Calculated properties

formula, space group, system, theory, remark, result
AlMo3, "Pm-3n, cubic", "interstitial O atom (O_i), most stable site, O taken from O2 gas", PBEsol on rescaled r2SCAN geometries, not checked against measurements, heat of solution without zero-point correction -0.06 eV; energy of dissolution (r2SCAN ZPVE included) 0.00 eV
TiC (titanium(IV) carbide), "Fm-3m, cubic", "Si-on-Ti substitution (Si_Ti), rich limits set by the pure elements or spontaneous vacancies, ignoring other compounds", DFT-r2SCAN, not checked against measurements, heat of solution of bulk silicon at the Ti-rich limit 3.20 eV; heat of solution of bulk silicon at the C-rich limit 2.40 eV
added Al atom in a-SiN:H (H content 20 at.%), -, "charge +1, Fermi level at mid-gap, mean over cells' lowest sites", DD-PBE0 on r2SCAN geometries, not checked against measurements; the glass is a bond-switching model; the guest binds to a flaw of the glass in some cells, incorporation energy relative to an isolated Al atom -4.23 eV
Ru, P63/mmc, "interstitial P, most stable site, P next to 6 Ru, P taken from PH3 with release of H2", RPBE on rescaled r2SCAN geometries, "not checked against measurements; the small cell strains the interstitial, raising its energy", heat of solution without zero-point correction 3.25 eV; energy of dissolution (r2SCAN ZPVE included) 3.12 eV